Compound & Space group & Case & Method & Remark & Result & expt. \\
\hline
intermetallic Pd$_8$Au$_7$In$_3$(010) & Amm2, orthorhombic & - & r2SCAN+rVV10 & - & work function 4.87 eV & - \\
Rb6Cu3MnTa2Se4S8 & Fddd & - & HSE06 & - & theoretical least direct gap 1.32 eV; theoretical band gap with spin-orbit coupling 1.29 eV & - \\
Ga2AlRhO6 & P21/m & (20-1) surface & r2SCAN & - & surface energy 1.01 J/m² & - \\
α-HgI2 & P42/nmc & - & DD-r2SCANH with spin-orbit coupling & - & excess of the least direct gap over the band gap by DD-r2SCANH 0.00 eV & - \\
protactinium germanide Pa$_3$Ge & I$\bar{4}$2m, tetragonal & (210) surface plane & r2SCAN & - & work function 3.40 eV & - \\
barium cobalt sulfide BaCoS$_2$ & P2$_1$/m, monoclinic & - & r2SCAN & - & net magnetic moment 0.00 μB per atom & - \\
Hg$_4$S$_3$Se & P$\bar{4}$3m, cubic & - & HSE06 & - & theoretical band gap 0.19 eV & - \\
molybdenum gold boride MoAuB$_2$ & P3m1, trigonal & - & r2SCAN & - & bulk modulus 226 GPa & - \\
intermetallic Ca$_2$AuBi & Fm$\bar{3}$m, cubic & - & HSE06 with spin-orbit coupling & - & theoretical band gap 0.20 eV & - \\
Bi$_{20}$Cu$_{12}$KO$_{24}$Se$_{10}$Y$_2$(001) & P4mm, tetragonal & - & RPBE & relaxed again to a c axis 9% longer than its try's & adsorption energy of O by RPBE 0.78 eV & - \\
thoreaulite (O$_6$SnTa$_2$) & - & - & HSE06 & - & theoretical band gap 3.06 eV & - \\
As$_3$LiO$_8$ & P2$_1$/c, monoclinic & - & HSEsol & - & net magnetic moment 0.00 μB per atom & - \\
TiVMo & P3m1 & (01-11) surface & r2SCAN & - & surface energy 2.39 J/m² & - \\
majindeite (Mg$_2$Mo$_3$O$_8$) & - & neutral vacant O site & r2SCAN & - & change of the net moment by a vacancy 0.00 μB & - \\
intermetallic RhBi & P4/nmm, tetragonal & - & r2SCAN & - & formation energy -0.10 eV per atom & - \\
Be$_8$Mg$_8$P$_{32}$PbSn$_{15}$ & P1, triclinic & - & r2SCANh & - & net magnetic moment 0.00 μB per atom & - \\
DyRu2Ge2 & I4/mmm, no. 139 & - & r2SCAN & - & bulk modulus 150 GPa & - \\
intermetallic KAgAl$_3$ & I4mm, tetragonal & - & r2SCAN & - & volume 22.4 Å³ per atom & - \\
boron arsenide(01$\bar{1}$5) & R$\bar{3}$m, rhombohedral & - & r2SCAN+rVV10 & - & surface energy 1.61 J/m² & - \\
nickel zinc gallium nitride Ni$_{12}$Zn$_3$GaN$_3$ & R$\bar{3}$m, rhombohedral & (02$\bar{2}$1) surface plane & the study of adsorption in HSE06 (starting from r2SCAN's structures) & - & adsorption energy of N by HSE06 -1.36 eV; adsorption energy of O by HSE06 -0.45 eV; adsorption energy of N less that of O by HSE06 -0.91 eV & - \\
Ni5SiO7 & C2/m & - & r2SCAN+U & - & mean surface energy of the equilibrium shape 0.78 J/m²; share of the equilibrium shape on its main form of face 63 %; flatness of the equilibrium shape 2.93 & - \\
ThRuInH2 & P63/mmc & (10-12) surface, another cut & PBEsol & - & work function 3.73 eV & - \\
CHfN$_3$Zr$_3$ & Pm$\bar{3}$m, cubic & - & r2SCAN & - & formation energy -1.72 eV per atom & - \\
PdCu47Ge6 & P-6 & - & r2SCAN & - & volume 11.9 Å³ per atom & - \\
double perovskite La$_2$MgO$_6$Sn & - & - & r2SCAN+rVV10 & - & volume 12.8 Å³ per atom & - \\
intermetallic PtCd$_4$ & Im$\bar{3}$m, cubic & - & r2SCAN & - & formation energy -0.26 eV per atom & - \\
intermetallic CaPt$_{10}$Cu$_{18}$Zn$_3$ & P4/mmm, tetragonal & - & r2SCAN & - & bulk modulus 175 GPa & - \\
intermetallic LaAg$_{35}$ & P$\bar{6}$m2, hexagonal & - & LDA & - & formation energy 0.01 eV per atom & - \\
zinc sulphide & Pnma, orthorhombic & - & HSE06 & - & theoretical band gap 3.37 eV & ZnS (β (cubic)): band gap = 3.6 eV (direct) \\
As$_4$Ga$_2$MgSi & I$\bar{4}$2m, tetragonal & interstitial H & r2SCAN, against HSE06's band edges & - & defect's donor level, below the conduction-band bottom 0.64 eV; defect's deepest level, from the nearer band edge 0.64 eV; defect's acceptor level, above the valence-band top 0.91 eV; formation energy of interstitial H⁺ at the valence-band top 1.04 eV & - \\
Mg27Te16Se7S4 & R3m & - & HSE06 & - & theoretical band gap 3.03 eV & - \\
Al$_8$H$_8$Mo$_3$N$_{16}$Nb & P6$_3$/mmc, hexagonal & - & PBEsol & - & surface energy of the lowest termination of the easiest face 0.05 J/m²; work function of the lowest termination of the easiest face 1.21 eV & - \\